{"formula": "amorphous InGaZnO4 of low density (5.24 g/cm³)", "case": "O atom (bonded to 1 In, 1 Ga and 1 Zn; 2.87 Å from the defect) at an O vacancy (charge 0; the missing O was bonded to 2 In, 1 Ga and 1 Zn; nearest metals Ga at 1.6 Å, Zn at 1.7 Å, In at 2.5 Å, In at 3.2 Å and Ga at 3.8 Å)", "xc": "HSE06 on r2SCAN geometries", "remark": "such values missed their lab check; a learned potential made the glass", "C_Q (e²qQ/h) of ¹⁷O [MHz]": 5.34}